Computed values

Calculations on the reaction AlMe3 → C3H8Al* + H* (by C-H scission, with the H going to the surface's N; AlMe3 = trimethylaluminium) on bare TiN(100) (1.16 nm² cell) with rev-vdW-DF2//r²SCAN+rVV10 (remark: not checked against measurements; the product is barely a minimum) yield a reaction energy from the separated reactants to the adsorbed products of -0.34 eV. Calculations on the reaction IrO(EtCp)* → Ir(EtCp)* + O* on Ir(111) with rev-vdW-DF2 (remark: this method puts whole depositions too far uphill) yield a reaction energy for separately adsorbed reactants and products of -0.27 eV. Calculations on the reaction Si-H + H2S → Si-SH + H2 of one molecule with one Si-H bond in hydrogenated amorphous silicon carbonitride (SiCN:H) with 39% H (modelled as Si36N22C28H54) (at one 1.49 Å bond picked as typical, with the attacked Si bonded to H at 1.49, N at 1.74, N at 1.75 and C at 1.88 Å, and the leaving H to 1 Si) with rev-vdW-DF2 on r²SCAN+rVV10 geometries (remark: the same calculation in r2SCAN+rVV10 missed its lab check on reaction energies; the glass is a bond-switching model) yield a reaction energy ΔE (from the isolated molecule and bare glass, byproduct released as gas, negative if favorable) of -0.39 eV. Calculations on *TiBr2 → *TiBr + *Br on Al3Ti(110) (Al-terminated) with RPBE//rev-vdW-DF2 (remark: this method puts whole depositions too far uphill; the program warned about an electronic state) yield a reaction energy for separately adsorbed reactants and products of 0.37 eV. Calculations on the reaction Si-O + HF → Si-F + H-O of one molecule with one Si-O bond in Hf2Si2O5N2 (amorphous) (at one representative 1.68 Å bond, attacked Si coordinated to 2 O and 2 N, leaving O coordinated to 1 Si and 2 Hf at 92° and 127° to that bond) with r²SCAN on r²SCAN+rVV10 geometries (remark: the same calculation in r2SCAN+rVV10 missed its lab check on reaction energies; a learned potential made the glass; other bonds change too; the search is unsure in glasses with a metal; the attacked bond doesn't fully break) yield a ΔE_rxn (vs. free molecule + empty glass, negative = favourable) of -0.10 eV. With r²SCAN+rVV10//rev-vdW-DF2, we obtain for breakdown of CHCHO already adsorbed on molybdenum (321) into HCO* and CH* (remark: not checked against measurements) a reaction energy for separately adsorbed reactants and products of -0.13 eV. With r²SCAN+rVV10//rev-vdW-DF2, we obtain for Ru–acac bond cleavage on Ru(10-11) (Ru(acac)(CO)2* → Ru(CO)2* + acac*) (acac: acetylacetonate) (remark: this method puts whole depositions too far uphill) a reaction energy for separately adsorbed reactants and products of -0.71 eV. With RPBE//r²SCAN+rVV10, we obtain for the etch step (*Ge)2(*SiF)GeF + H(g) → (*Ge)(*SiF)GeHF + *Ge• (H• breaking the Ge-Ge back bond) on Si0.5Ge0.5(100)(2×1) with one F per dimer atom (surface area of 1.22 nm² per cell) (remark: not checked against measurements; its electronic state is in doubt; one random arrangement of the alloy) a reaction energy from the separated reactants to the product of -1.07 eV and a reaction energy from the separated reactants to the product, at the best site found of -1.19 eV.